* ScTaO4 (No. 36), uniaxial [010] strain of -1.5%: DFT (PBEsol) volume per atom 12.5 A^3/atom